DFT results

Formula & Symmetry & System & Method & Remark & Result \\
\hline
NaAgIn2Se4 & C2 & - & PET-MAD-S 1.6 (machine-learned potential) & - & cell volume per atom 29.2 Å3/atom \\
rhombohedral Ru2Ag2Co & R3m & - & GGA-PBEsol & - & volumetric mass density 11.24 g/cm³; ⟨d_NN⟩ 2.613 Å; unit cell dimension a 2.699 Å; c 33.48 Å; avg. NN distance at the Ag site (12 neighbors) 2.775 Å \\
orthorhombic ordered Mg0.5Cd0.5SnO2 & Pmm2 & - & r2SCAN+D3(BJ) & doubtful & effective mass of electrons 0.41 m_0 \\
Fr2NiH4 & I4/mmm & at 3 GPa & HSE & doubtful & hole eff. mass (directional harmonic avg.) 7.113 m_0 \\